Calculated properties

CaZn2Sb2 (P-3m1), (11-20) surface, 4.4 Å film by GGA-PBE → conduction band minimum below the vacuum level 3.28 eV